DFT results

With r²SCAN, we obtain for BaRh2 in #227 a nearest neighbours (Rh–Rh) of 2.78 Å and a nearest neighbours (Ba–Rh) of 3.26 Å.

Calculations on Pt7CuGe2 in I4/mmm with r²SCAN yield an absorption of a small sphere in water (400 to 700 nm) of 16 μm²/μm³ and an absorption of a small sphere in water (700 to 1350 nm) of 4.3 μm²/μm³.

Calculations on V3P in #86 with r²SCAN yield a mean Bader charge (V) of 0.61 e and a mean Bader charge (P) of -1.84 e.

With GW (G0W0@r²SCAN), we obtain for ordered In1.5Ga0.5O3 in #36 a computed band gap of 2.46 eV.

Calculations on ScPd6Cu in #225 with r²SCAN yield an interband ε2 (3 eV) of 10 and an interband ε2 (5 eV) of 7.2.

With r²SCAN+rVV10, we obtain for Cs2LiSbBr6 in #225 a nearest neighbours (Li–Br) of 2.71 Å, a nearest neighbours (Sb–Br) of 2.79 Å and a nearest neighbours (Cs–Br) of 3.88 Å.

With r²SCAN, we obtain for LiZnInCl6 in #163 a nearest neighbours (Zn–Cl) of 2.46 Å, a nearest neighbours (In–Cl) of 2.53 Å and a nearest neighbours (Li–Cl) of 2.66 Å.

With r²SCAN + spin-orbit coupling, we obtain for CrPTe in #198 a spin magnetisation of 0.57 T.

Calculations on Fe2NiRh in Cmmm with r²SCAN yield a states at the Fermi level per eV per atom of its element (Fe 3d) of 0.89, a states at the Fermi level per eV per atom of its element (Ni 3d) of 0.54 and a states at the Fermi level per eV per atom of its element (Rh 4d) of 0.31.

With r²SCAN, we obtain for CaAuIn3 in #107 a permittivity at 633 nm (ε1) of -6.5 and a permittivity at 633 nm (ε2) of 27.

With r²SCAN+U, we obtain for La2CuRhO6 in #2 a states at the Fermi level per eV per atom of its element (La 5d) of 0.021, a states at the Fermi level per eV per atom of its element (La 4f) of 0.006, a states at the Fermi level per eV per atom of its element (Cu 3d) of 0.047, a states at the Fermi level per eV per atom of its element (Rh 4d) of 0.63 and a states at the Fermi level per eV per atom of its element (O 2p) of 0.079.

Calculations on Fr2LiAmBr6 in Fm-3m with r²SCAN+rVV10 yield a nearest neighbours (Li–Br) of 2.72 Å, a nearest neighbours (Am–Br) of 2.84 Å and a nearest neighbours (Fr–Br) of 3.93 Å.